First-principles data

ordered GeS0.25Se0.75 (space group Pm, #6) was studied in rVV10, where its lattice constant a equals 4.508 Å, its lattice constant b equals 3.888 Å, its lattice constant c equals 11.13 Å, its density equals 4.761 g/cm³, its mean distance to the nearest neighbour equals 2.569 Å and its β of the conventional cell equals 90.35 °.

Within DFT-PBE, Ti2Nb2CN3 (space group I4/mmm) (remark: doubtful: it includes the strain energy of another functional's geometry) is found to have an energy of mixing from TiNbN2 and TiNbC2 in the P4/mmm structure of -14.97 meV/atom.

YIn2Cu3O6 (yttrium indium copper oxide) (space group C2/m, #12) was studied in MACE-MPA-0 (machine-learned potential), where its volume equals 15.0 Å³/atom.

Within PBEsol+D3, Cd4SeSTe2 (space group Pm, #6) (remark: doubtful: it includes the strain energy of another functional's geometry) is found to have an energy of mixing from Cd2SeTe and Cd2STe in the P3m1 structure of -0.488 meV/atom.

In5AlP6 (indium aluminum phosphide) (space group Pm, #6) was studied in DFT-PBE, where its calculated widest gap near the Fermi level equals 0.764 eV and its calculated gap between filled and empty levels equals 0.764 eV.

Within DFT (LDA), the (100) surface of theta-aluminum oxide (film thickness 5.8 Å) is found to have an ionization potential of 7.41 eV.

Within DFT-PBE, Sc3InAlN5 (scandium indium aluminum nitride) (space group I4mm, #107) (remark: doubtful: it includes the strain energy of another functional's geometry) is found to have a formation energy of -1.23 eV/atom.

Within HSE06@PBE, KNaTa2O6 (potassium sodium tantalum oxide) (space group P4/mmm, #123) is found to have a calculated widest gap near the Fermi level of 3.950 eV and a calculated gap between filled and empty levels of 3.950 eV.

ordered Si0.5Ge0.5 (space group P-3m1, #164) was studied in DFT-PBE, where its lattice constant a equals 3.951 Å, its lattice constant c equals 6.527 Å, its density equals 3.791 g/cm³, its mean distance to the nearest neighbour equals 2.422 Å and its shortest distance between two atoms other than H equals 2.402 Å.

Ga_Si in silicon-III (1-in-32 replacement) was studied in PET-OMAD-S (machine-learned potential), where its substitution energy equals 0.25 eV.

Within DFT-PBEsol, a freestanding sheet of BiSbSe2Te (space group R3m, #160) (2 layers thick) (remark: doubtful) is found to have an electron affinity of 4.67 eV.

ordered Mg0.75Cd0.25O (space group P-43m, #215) was studied in DFT (r2SCAN), where its calculated band gap equals 2.63 eV.

A sheet of AsSbCl3I3 was studied in DFT (r2SCAN) (remark: doubtful), where its electron affinity equals 3.86 eV.

The (010) surface of ordered Ga0.5Al0.5N (space group Cm, #8) (film thickness 6.3 Å) was studied in HSE06@PBE, where its calculated smallest direct gap equals 3.449 eV.

ordered TaAs0.5P0.5 (space group P-6m2, #187) was studied in DFT-PBEsol, where its lattice constant a equals 3.324 Å and its lattice constant c equals 6.780 Å.

alpha-strontium disilicide was studied in revPBE, where its calculated band gap equals 0.00 eV. In experiments on it, the band gap is 0.04 eV (SrSi2 type, thermal gap from carrier density at 180-300 K, Hall carrier density).